Simulation summary

Q: What does r2SCAN ΔSCF on r2SCAN+rVV10 geometries give for a C atom (bonded to 3 H and Si; one of 6 alike) of intact adsorbed SiMe3(NHSiMe3) on clean (110)-oriented InP surface (surface coverage 0.68 nm⁻²) (remark: its lab check passed, but had no case like this)?
A: The binding energy E_b of the carbon 1s level with respect to the vacuum level of the surface without adsorbates (calibrated to one measured line) is 289.64 eV.

Task: estimate the PBEsol ΔSCF on r2SCAN geometries result for a Hf atom (bonded to 5 O at 1.99 to 2.22 Å, 1 H at 2.31 Å and 1 Pt at 3.00 Å; bonded to the added H; 3.0 Å into the monoclinic HfO2(010) from the electrode's outer plane) at H on O's site (1.7 Å into the monoclinic HfO2(010) from the electrode's outer plane) in a stack of monoclinic HfO2(010) between Pt(111) electrodes (remark: atoms' shifts narrowly missed their lab check; one small model of the interface; the frozen core made Hf's shifts 21% too large in test molecules).
Answer: Hf 4f binding energy shift with respect to the same atom without the defect 0.19 eV, Hf 4f binding-energy shift excluding final-state screening, vs. the same atom with no defect 0.28 eV and final-state contribution to the Hf 4f core-level shift relative to the same atom without the defect -0.09 eV

Q: What does DFT-r2SCAN give for InSb (F-43m) at a substitutional S doping level of 4.5×10²⁰ cm⁻³ (Sb-site dopant fraction x = 3.12%) (regular array of uncharged dopant atoms, r2SCAN+rVV10-optimized cell of the undoped host, spin-orbit effects omitted) (remark: the same calculation in HSE06 missed its lab check; the Fermi level is uncertain; the doped cell's gap is inverted; the sampled k-points may miss some valleys)?
A: The Fermi energy measured from the top of the valence band is 1.027 eV and the shift of the absorption edge to higher energy is 0.995 eV.

Q: What does rev-vdW-DF2//r2SCAN+rVV10 give for the reaction Zr* + 4 F* + 2 N2H4(g) → Zr vacancy + ZrF4(N2H4)2(g) at a top Zr atom (originally bonded to 6 F; already out on the surface, 6.4 Å from its lattice site) on fluorinated monoclinic ZrO2(-111), with 18.0 F per nm² (in a rebuilt form of the surface, 1.33 nm² cell) (remark: not checked against measurements; the surface has many rebuilt forms, and lower ones may exist; the surface is metastable, as it has a lower form)?
A: The overall reaction energy per removed atom is 0.04 eV.